{"compound": "MgHf2ZrIr4", "space_group": "R-3m", "method": "DFT-r2SCAN", "5d-projected local density of states at the Fermi level per eV per hafnium atom": 0.44, "4d-projected local density of states at the Fermi level per eV per zirconium atom": 0.46, "5d-projected local density of states at the Fermi level per eV per iridium atom": 0.79}
{"compound": "Bi3Se3S", "space_group": "P2_1/m", "method": "r2SCAN+rVV10", "6s-projected local density of states at the Fermi level per eV per bismuth atom": 0.012, "6p-projected local density of states at the Fermi level per eV per bismuth atom": 0.59, "4p-projected local density of states at the Fermi level per eV per selenium atom": 0.13, "3p-projected local density of states at the Fermi level per eV per sulfur atom": 0.12}
{"compound": "B2 ScCu", "method": "DFT-r2SCAN", "3d-projected local density of states at the Fermi level per eV per scandium atom": 0.76, "3d-projected local density of states at the Fermi level per eV per copper atom": 0.10}
{"compound": "TaWS4", "space_group": "Cmm2", "method": "r2SCAN+rVV10", "5d-projected local density of states at the Fermi level per eV per tantalum atom": 0.77, "5d-projected local density of states at the Fermi level per eV per tungsten atom": 0.68, "3p-projected local density of states at the Fermi level per eV per sulfur atom": 0.11}
{"compound": "Nb2PdSn", "space_group": "P2_1/m", "method": "DFT-r2SCAN", "4d-projected local density of states at the Fermi level per eV per niobium atom": 0.68, "4d-projected local density of states at the Fermi level per eV per palladium atom": 0.21, "5s-projected local density of states at the Fermi level per eV per tin atom": 0.076, "5p-projected local density of states at the Fermi level per eV per tin atom": 0.28}
{"compound": "Ba2Cu6GaSi", "space_group": "R-3m", "method": "DFT-r2SCAN", "5d-projected local density of states at the Fermi level per eV per barium atom": 0.65, "3d-projected local density of states at the Fermi level per eV per copper atom": 0.12, "4s-projected local density of states at the Fermi level per eV per gallium atom": 0.060, "4p-projected local density of states at the Fermi level per eV per gallium atom": 0.82, "3p-projected local density of states at the Fermi level per eV per silicon atom": 0.59}
{"compound": "Tl3U3NpS8", "space_group": "R-3m", "method": "r2SCAN+rVV10", "3p-projected local density of states at the Fermi level per eV per sulfur atom": 0.044}
{"compound": "CuMnIn4S8", "space_group": "R3m", "method": "DFT-r2SCAN", "3d-projected local density of states at the Fermi level per eV per copper atom": 0.46, "3d-projected local density of states at the Fermi level per eV per manganese atom": 0.61, "5s-projected local density of states at the Fermi level per eV per indium atom": 0.005, "5p-projected local density of states at the Fermi level per eV per indium atom": 0.011, "3p-projected local density of states at the Fermi level per eV per sulfur atom": 0.24}
{"compound": "K2UTe2Se", "space_group": "C2/m", "method": "r2SCAN+rVV10", "6d-projected local density of states at the Fermi level per eV per uranium atom": 0.052, "5f-projected local density of states at the Fermi level per eV per uranium atom": 0.79, "5s-projected local density of states at the Fermi level per eV per tellurium atom": 0.003, "5p-projected local density of states at the Fermi level per eV per tellurium atom": 0.053, "4p-projected local density of states at the Fermi level per eV per selenium atom": 0.026}
{"compound": "Zr2NiSiP", "space_group": "P6_3/mmc", "method": "DFT-r2SCAN", "4d-projected local density of states at the Fermi level per eV per zirconium atom": 0.76, "3d-projected local density of states at the Fermi level per eV per nickel atom": 0.50, "3p-projected local density of states at the Fermi level per eV per silicon atom": 0.20, "3p-projected local density of states at the Fermi level per eV per phosphorus atom": 0.11}
{"compound": "La2Pt3AlSi4", "space_group": "P-4m2", "method": "DFT-r2SCAN", "5d-projected local density of states at the Fermi level per eV per lanthanum atom": 0.52, "4f-projected local density of states at the Fermi level per eV per lanthanum atom": 0.092, "5d-projected local density of states at the Fermi level per eV per platinum atom": 0.17, "3p-projected local density of states at the Fermi level per eV per aluminum atom": 0.13, "3p-projected local density of states at the Fermi level per eV per silicon atom": 0.24}
{"compound": "Zr3Ni4Si4", "space_group": "Immm", "method": "DFT-r2SCAN", "4d-projected local density of states at the Fermi level per eV per zirconium atom": 0.22, "3d-projected local density of states at the Fermi level per eV per nickel atom": 0.25, "3p-projected local density of states at the Fermi level per eV per silicon atom": 0.10}
{"compound": "Sc4MgIr3", "space_group": "R-3m", "method": "DFT-r2SCAN", "3d-projected local density of states at the Fermi level per eV per scandium atom": 0.27, "5d-projected local density of states at the Fermi level per eV per iridium atom": 0.11}
{"compound": "Ni5CuZn4", "space_group": "P4/mmm", "method": "DFT-r2SCAN", "3d-projected local density of states at the Fermi level per eV per nickel atom": 0.56, "3d-projected local density of states at the Fermi level per eV per copper atom": 0.12, "3d-projected local density of states at the Fermi level per eV per zinc atom": 0.010}
{"compound": "La2PtZn5", "space_group": "Cmcm", "method": "DFT-r2SCAN", "5d-projected local density of states at the Fermi level per eV per lanthanum atom": 0.99, "4f-projected local density of states at the Fermi level per eV per lanthanum atom": 0.12, "5d-projected local density of states at the Fermi level per eV per platinum atom": 0.14, "3d-projected local density of states at the Fermi level per eV per zinc atom": 0.008}
{"compound": "Au9ZnIn2", "space_group": "P-1", "method": "DFT-r2SCAN", "5d-projected local density of states at the Fermi level per eV per gold atom": 0.071, "3d-projected local density of states at the Fermi level per eV per zinc atom": 0.004, "5s-projected local density of states at the Fermi level per eV per indium atom": 0.10, "5p-projected local density of states at the Fermi level per eV per indium atom": 0.39}
{"compound": "ordered Ba0.5Sr0.5Sn", "space_group": "Cmcm", "method": "DFT-r2SCAN", "5d-projected local density of states at the Fermi level per eV per barium atom": 0.33, "4d-projected local density of states at the Fermi level per eV per strontium atom": 0.39, "5s-projected local density of states at the Fermi level per eV per tin atom": 0.021, "5p-projected local density of states at the Fermi level per eV per tin atom": 0.24}
{"compound": "GaZr4Se8", "space_group": "R-3m", "method": "r2SCAN+rVV10", "4s-projected local density of states at the Fermi level per eV per gallium atom": 0.097, "4p-projected local density of states at the Fermi level per eV per gallium atom": 0.014, "4d-projected local density of states at the Fermi level per eV per zirconium atom": 0.80, "4p-projected local density of states at the Fermi level per eV per selenium atom": 0.096}
{"compound": "Hf2ZrNiPd3As4", "space_group": "Pm", "method": "DFT-r2SCAN", "5d-projected local density of states at the Fermi level per eV per hafnium atom": 0.15, "4d-projected local density of states at the Fermi level per eV per zirconium atom": 0.21, "3d-projected local density of states at the Fermi level per eV per nickel atom": 0.12, "4d-projected local density of states at the Fermi level per eV per palladium atom": 0.057, "4s-projected local density of states at the Fermi level per eV per arsenic atom": 0.004, "4p-projected local density of states at the Fermi level per eV per arsenic atom": 0.054}
{"compound": "Sr2Ag4ZnAl3", "space_group": "P-4m2", "method": "DFT-r2SCAN", "4d-projected local density of states at the Fermi level per eV per strontium atom": 0.68, "4d-projected local density of states at the Fermi level per eV per silver atom": 0.066, "3d-projected local density of states at the Fermi level per eV per zinc atom": 0.007, "3p-projected local density of states at the Fermi level per eV per aluminum atom": 0.78}
{"compound": "Hf2Au3", "space_group": "I4/mmm", "method": "DFT-r2SCAN", "5d-projected local density of states at the Fermi level per eV per hafnium atom": 1.26, "5d-projected local density of states at the Fermi level per eV per gold atom": 0.12}
{"compound": "β-LaNiSb3", "method": "DFT-r2SCAN", "5d-projected local density of states at the Fermi level per eV per lanthanum atom": 0.17, "4f-projected local density of states at the Fermi level per eV per lanthanum atom": 0.064, "3d-projected local density of states at the Fermi level per eV per nickel atom": 0.31, "5s-projected local density of states at the Fermi level per eV per antimony atom": 0.032, "5p-projected local density of states at the Fermi level per eV per antimony atom": 0.22}
{"compound": "Sr2LaCoMnO7", "space_group": "Cm", "method": "r2SCAN+U", "4d-projected local density of states at the Fermi level per eV per strontium atom": 0.005, "5d-projected local density of states at the Fermi level per eV per lanthanum atom": 0.009, "4f-projected local density of states at the Fermi level per eV per lanthanum atom": 0.003, "3d-projected local density of states at the Fermi level per eV per cobalt atom": 0.24, "3d-projected local density of states at the Fermi level per eV per manganese atom": 0.37, "2p-projected local density of states at the Fermi level per eV per oxygen atom": 0.086}
{"compound": "Ti13Ge3", "space_group": "Pmm2", "method": "DFT-r2SCAN", "3d-projected local density of states at the Fermi level per eV per titanium atom": 0.86, "4s-projected local density of states at the Fermi level per eV per germanium atom": 0.013, "4p-projected local density of states at the Fermi level per eV per germanium atom": 0.14}
{"compound": "Ca2Pd4Sb3As", "space_group": "P-4m2", "method": "DFT-r2SCAN", "3d-projected local density of states at the Fermi level per eV per calcium atom": 0.27, "4d-projected local density of states at the Fermi level per eV per palladium atom": 0.27, "5s-projected local density of states at the Fermi level per eV per antimony atom": 0.048, "5p-projected local density of states at the Fermi level per eV per antimony atom": 0.46, "4s-projected local density of states at the Fermi level per eV per arsenic atom": 0.038, "4p-projected local density of states at the Fermi level per eV per arsenic atom": 0.42}
{"compound": "CaMgSn6", "space_group": "P4/mmm", "method": "DFT-r2SCAN", "3d-projected local density of states at the Fermi level per eV per calcium atom": 0.29, "5s-projected local density of states at the Fermi level per eV per tin atom": 0.044, "5p-projected local density of states at the Fermi level per eV per tin atom": 0.31}
{"compound": "AgCu2TeSe4", "space_group": "I-42m", "method": "r2SCAN+rVV10", "4d-projected local density of states at the Fermi level per eV per silver atom": 0.17, "3d-projected local density of states at the Fermi level per eV per copper atom": 0.46, "5s-projected local density of states at the Fermi level per eV per tellurium atom": 0.31, "5p-projected local density of states at the Fermi level per eV per tellurium atom": 0.087, "4p-projected local density of states at the Fermi level per eV per selenium atom": 0.84}
{"compound": "Ba6O5F", "space_group": "C2/m", "method": "DFT-r2SCAN", "5d-projected local density of states at the Fermi level per eV per barium atom": 0.35, "2p-projected local density of states at the Fermi level per eV per oxygen atom": 0.012, "2p-projected local density of states at the Fermi level per eV per fluorine atom": 0.007}
{"compound": "Cu2AgAu9", "space_group": "P4/mmm", "method": "DFT-r2SCAN", "3d-projected local density of states at the Fermi level per eV per copper atom": 0.072, "4d-projected local density of states at the Fermi level per eV per silver atom": 0.033, "5d-projected local density of states at the Fermi level per eV per gold atom": 0.097}
{"compound": "B2 nickel monoaluminide", "method": "DFT-r2SCAN", "3d-projected local density of states at the Fermi level per eV per nickel atom": 0.45, "3p-projected local density of states at the Fermi level per eV per aluminum atom": 0.24}
{"compound": "Nb3SiN", "space_group": "Cmcm", "method": "DFT-r2SCAN", "4d-projected local density of states at the Fermi level per eV per niobium atom": 0.51, "3p-projected local density of states at the Fermi level per eV per silicon atom": 0.085, "2p-projected local density of states at the Fermi level per eV per nitrogen atom": 0.11}
{"compound": "Pd3GaAs", "space_group": "Pmc2_1", "method": "DFT-r2SCAN", "4d-projected local density of states at the Fermi level per eV per palladium atom": 0.26, "4s-projected local density of states at the Fermi level per eV per gallium atom": 0.067, "4p-projected local density of states at the Fermi level per eV per gallium atom": 0.26, "4s-projected local density of states at the Fermi level per eV per arsenic atom": 0.053, "4p-projected local density of states at the Fermi level per eV per arsenic atom": 0.54}